Calculated properties

## cubic ordered Ba0.75Sr0.25O in Pm-3m, [110]–[001] shear strain: +0.75%
r²SCAN results
theoretical smallest direct gap: 2.506 eV

## tetragonal Al2 La1 Lu1 O6 in I-42m, P = 6 GPa
GGA-PBE results
volume: 10.2 Å³ per atom

## tetragonal Al6 Ta1 W1 in P4/mmm
GGA-PBE results
elastic constant C33: 170.4 GPa
elastic constant C44: 97.82 GPa

## monoclinic Al1 Ga2 N4 Y1 in Pm
LDA results
theoretical smallest direct gap: 2.013 eV